{"compound": "rock-salt GeC", "space_group": "Fm-3m", "system": "(001) face, 10.9 Å thick film", "method": "GGA-PBEsol", "nearest-neighbor distance averaged over all atoms [Å]": 2.136, "film thickness measured between the outermost atomic centers [Å]": 8.581, "shortest interatomic distance [Å]": 2.124}
{"compound": "ferroelectric LiNbO3", "system": "(11-20) face, 10.3 Å thick film", "method": "r²SCAN", "nearest-neighbor distance averaged over all atoms [Å]": 1.874, "film thickness measured between the outermost atomic centers [Å]": 9.621, "shortest interatomic distance [Å]": 1.760}